First-principles data

Mg4CuGa [C2/c], neutral Ga_Mg (12-fold site), 24-site supercell, all Δμ = 0 relative to the elemental phases
functional: DFT (PBEsol)
E_f: -0.20 eV

(11-20)-oriented Hf2TiNbN4 surface [R3m], 4.7-Å-thick slab
functional: hybrid DFT (HSE06)
theoretical Eg: 0.00 eV

BaZrNb2O8 [P-3m1]
functional: hybrid DFT (HSE06)
theoretical direct gap Eg,dir: 5.780 eV

(100)-oriented SrAuGa2Sn surface [Imm2], 8.7-Å-thick slab
functional: AM05
remark: doubtful
electronic DOS in a window of about ±0.2 eV centered on the Fermi energy: 0.517 states/eV per atom

cubic Laves phase TaCr2, Ir_Cr, 1/16 substitution
functional: DFT (PBEsol)
electronic DOS in a window of about ±0.4 eV centered on the Fermi energy: 1.132 states/eV per atom

GeSb2Te4 (GST124) [R3m], Rh_Ge, 1/7 substitution
functional: DFT (LDA)
theoretical energy separation between the highest filled and lowest empty states: 0.000 eV

MoN [P31c], Pt substituting for Mo (site 1 of 2), 1 in 24
functional: DFT (PBEsol)
remark: doubtful: a reported test of magnetic order or of stability may not show what is said of it
energy of substitution: 4.23 eV

ordered Cd0.25Zn0.5Hg0.25S0.25Te0.75 [Amm2]
functional: Stillinger-Weber (force field)
bulk modulus B0: 57 GPa

Hf2Co2In [P4/mbm], (100) surface, 7.1 Å film
functional: r2SCAN+rVV10
theoretical Eg: 0.00 eV

ordered PtS0.25Se0.5Te1.25 [P3m1], neutral V_Pt (site 2 of 4), 36-site supercell
functional: HSE12s
remark: doubtful: the average over energy may be far from the value at the Fermi level itself, and can even change the other way
electronic DOS in a window of about ±0.4 eV centered on the Fermi energy: 0.246 states/eV per atom

BaIrGa6 [P4/mmm], La substituting for Ba, 1 in 4
functional: vdW-DF2
electronic DOS in a window of about ±0.4 eV centered on the Fermi energy: 0.391 states/eV per atom

ordered Cd1.5Zn0.5SnO4 [Imm2]
functional: hybrid DFT (HSE06)
theoretical width of the largest electronic gap close to EF: 2.016 eV
theoretical energy separation between the highest filled and lowest empty states: 2.016 eV

ordered ZnAl1.5In0.5SiN4 [C2]
functional: DFT (r2SCAN)
mixing energy relative to ZnAl2SiN4 and ZnIn2SiN4 in the I-42m structure: 16.15 meV per atom

HfRuPdGa [I-4m2], (100) surface, 10.5 Å film
functional: hybrid DFT (HSE06)
remark: doubtful: it includes the strain energy of another functional's geometry
E_surf: 2.10 J m⁻²

Ba2AuO2Cl [R-3m], neutral V_Ba, 42-site supercell, all Δμ = 0 relative to the elemental phases
functional: DFT (PBEsol)
E_f: 7.03 eV

In3Al2P5 [C2/m]
functional: DFT (r2SCAN)
Debye temperature from elastic constants: 383.0 K

Zr2MnCu [P4/mmm]
functional: PBEsol+SOC
electronic DOS in a window of about ±0.2 eV centered on the Fermi energy: 0.914 states/eV per atom

TaSn2S3Se3 [P3m1], neutral Se-on-Sn antisite (site 2 of 2), 36-atom cell
functional: DFT (LDA)
electronic DOS in a window of about ±0.4 eV centered on the Fermi energy: 0.246 states/eV per atom

SrZrSe3 (strontium zirconium selenide) [Pnma], (010) slab, 3.9-Å-thick slab
functional: vdW-DF-cx
VBM depth below vacuum: 6.00 eV

TaW3Se5Te3 [P3m1], neutral Se_i, 48-site supercell, all Δμ = 0 relative to the elemental phases
functional: MACE-MPA-0 (machine-learned potential)
remark: doubtful: it includes the strain energy of another functional's geometry
E_f: 2.40 eV

Sn3Ge3Cl16 [P1]
functional: DFT (r2SCAN)
hole effective mass (harmonic mean over directions): 1.317 mₑ

ordered Mg2.5Zn0.5N2 [Pmmn], C_N (6-fold site), 1/16 substitution
functional: hybrid DFT (HSE06)
theoretical width of the largest electronic gap close to EF: 1.538 eV
theoretical energy separation between the highest filled and lowest empty states: 1.538 eV
total spin magnetic moment of the cell: 1 Bohr magnetons
max. atomic spin moment ms: 0.325 Bohr magnetons

(100)-oriented Ba3Sr2Ca surface [Cmmm], 16.6-Å-thick slab
functional: hybrid DFT (HSE06)
E_vac − EF: 2.43 eV

Li2TeI6, neutral Te vacancy in a sheet, 63-atom cell
functional: DFT (LDA)
total spin magnetic moment of the cell: 2 Bohr magnetons
max. atomic spin moment ms: 0.323 Bohr magnetons

Nb5Se4 [I4/m], Pt_Nb (12-fold site), x_Pt = 10%
functional: GFN1-xTB (tight binding)
electronic DOS in a window of about ±0.4 eV centered on the Fermi energy: 1.432 states/eV per atom

(11-20)-oriented MgScS2 surface [R-3m], 7.2-Å-thick slab
functional: DFT (r2SCAN)
⟨dNN⟩: 2.495 angstrom
geometric slab thickness excluding atomic radii: 5.613 angstrom
shortest interatomic distance d_min: 2.460 angstrom

Ni3Si [Pm-3m], Sb substituting for Si, 1 in 8
functional: DFT (r2SCAN)
electronic DOS in a window of about ±0.4 eV centered on the Fermi energy: 0.572 states/eV per atom

IrNiGe2 [Pmc2_1]
functional: DFT (PBEsol)
electronic DOS in a window of about ±0.4 eV centered on the Fermi energy: 0.330 states/eV per atom

CrTi2Te4 [C2/m]
functional: DFT (r2SCAN)
electronic DOS in a window of about ±0.2 eV centered on the Fermi energy: 0.745 states/eV per atom
spin polarization near the Fermi level: 7.63 %
max. atomic spin moment ms: 3.427 Bohr magnetons

Ti2TaRuAl4 [Pmm2], neutral V_Al (site 1 of 4), 32-site supercell, all Δμ = 0 relative to the elemental phases
functional: PET-OMAD-S (machine-learned potential)
E_f: 2.54 eV

Zn7S4Se3 [R3m]
functional: DFT (PBEsol)
stiffness matrix element C13: 42.50 GPa
stiffness matrix element C33: 135.7 GPa
stiffness matrix element C44: 26.63 GPa
Poisson's ratio (Voigt–Reuss–Hill average): 0.309

Pt3Ti2NiAl9 [R3]
functional: DFT (PBEsol)
electronic DOS in a window of about ±0.4 eV centered on the Fermi energy: 0.517 states/eV per atom
mixing energy relative to PtNiAl3 and PtTiAl3 in the P3m1 structure: 54.70 meV per atom